Q: What does DD-PBE0 on HSE06 geometries give for a pair made of a Mg substitutional on Si and a Ga substitutional on Si in 4H-silicon carbide (4H polytype, charge -1, spin 1, on the hexagonal site of Si and the quasi-cubic site of Si, about C1 symmetry, nucleus: C with 3 Si at 1.85 to 1.87 Å and 1 Mg at 2.16 Å, 3.53 Å from the atom with the most spin) (remark: the ground state is unsure)?
A: The isotropic ¹³C hyperfine coupling constant is 17.6 MHz, the anisotropic ¹³C HFC A_aniso (A∥ = A_iso + 2A_aniso) is 22.5 MHz and the atomic spin population (Voronoi partitioning) is 0.474 electrons.

Task: estimate the r2SCAN on HSE06 geometries result for a pair made of a substitutional O atom and a substitutional Mg atom in carbon [No. 227] (charge -1, spin 1/2, about Cs symmetry, nucleus: C with 4 C at 1.53 to 1.55 Å, 2.34 Å from the atom with the most spin) (remark: in a test radical the isotropic part was over 25% off the all-electron value).
Answer: isotropic ¹³C hyperfine coupling constant 28.9 MHz and anisotropic ¹³C HFC A_aniso (A∥ = A_iso + 2A_aniso) 3.13 MHz